DFT results

According to RPBE, NaTl-type LiZn (Fd-3m) (remark: not checked against measurements) has an electron-phonon coupling strength λ of 0.469, a transport EPC constant λ$_{tr}$ of 0.454 and a logarithmic mean phonon energy, ω$_{log}$ of 14.7 meV.
At the r²SCAN level, orthorhombic Au$_3$In (Pmmn) (axes labelled so that a is shorter than b) (remark: not checked against measurements) shows an electron-phonon coupling strength λ of 0.608, a transport electron-phonon coupling constant λ$_{tr}$ along a of 0.650, a transport electron-phonon coupling constant λ$_{tr}$ along b of 0.696, a λ$_{tr}$,c of 0.633 and a logarithmic mean phonon energy, ω$_{log}$ of 5.64 meV.
At the GGA-PBEsol level, 3C-Ag (remark: not checked against measurements) shows an electron-phonon coupling strength λ of 0.122, a transport EPC constant λ$_{tr}$ of 0.118 and a logarithmic mean phonon energy, ω$_{log}$ of 12.8 meV. Experiment gives Ag (Fm-3m) an electron–phonon coupling constant of 0.11 (tunnelling).
At the r²SCAN + spin-orbit coupling level, B2 MgAg (Pm-3m) (remark: not checked against measurements) shows an electron-phonon coupling strength λ of 0.236, a transport EPC constant λ$_{tr}$ of 0.249 and a logarithmic mean phonon energy, ω$_{log}$ of 12.6 meV.